Calculated properties

Q: What does AMSET without the carriers' screening of phonons (r2SCAN's bands fitted to HSE06's, with spin-orbit coupling) give for Lu2BaO4 (#62)?
A: The fraction of electron scattering due to polar phonons in the pure crystal at 900 K is 99 %, the AMSET n-type PF_best/PF_worst at 900 K and the optimal doping for the best axis is 11.3, the AMSET power factor at 900 K and optimal electron doping along the most favourable axis is 6.4 μW/(cm K²), the AMSET n-type conductivity at 900 K for n = 10¹⁹ cm⁻³ is 7 S/cm and the electron mobility at n = 10¹⁹ cm⁻³ and 900 K (AMSET) is 5 cm²/Vs.

Task: estimate the AMSET without the carriers' screening of phonons (r2SCAN's bands fitted to HSE06's, with spin-orbit coupling) result for ordered KTe0.5Se1.5 (#14).
Answer: fraction of electron scattering due to polar phonons in the pure crystal at 900 K 93 %, AMSET n-type PF_best/PF_worst at 900 K and the optimal doping for the best axis 27.2, AMSET power factor at 900 K and optimal electron doping along the most favourable axis 6.6 μW/(cm K²), AMSET n-type conductivity at 900 K for n = 10¹⁹ cm⁻³ 2 S/cm and electron mobility at n = 10¹⁹ cm⁻³ and 900 K (AMSET) 1 cm²/Vs

Task: estimate the DFT-r2SCAN result for Ga2GeTe (#122) (temperature: 900, carriers: electrons, doping: 19).
Answer: fraction of electron scattering due to polar phonons in the pure crystal at 900 K 75 %, Fröhlich scattering rate for electrons in the pristine material at 900 K 26.2 per ps, AMSET n-type conductivity at 900 K for n = 10¹⁹ cm⁻³ 403 S/cm, deformation potential constant E1 for electrons 7.9 eV, high-frequency dielectric constant ε∞ used in the AMSET calculation 13.8 and static relative permittivity supplied to AMSET 16.5

Task: estimate the AMSET without the carriers' screening of phonons (r2SCAN's bands fitted to HSE06's, with spin-orbit coupling) result for ThGeO4 (#141).
Answer: fraction of electron scattering due to polar phonons in the pure crystal at 900 K 98 %, AMSET n-type PF_best/PF_worst at 900 K and the optimal doping for the best axis 1.6, AMSET power factor at 900 K and optimal electron doping along the most favourable axis 2.7 μW/(cm K²), AMSET n-type conductivity at 900 K for n = 10¹⁹ cm⁻³ 8 S/cm and electron mobility at n = 10¹⁹ cm⁻³ and 900 K (AMSET) 5 cm²/Vs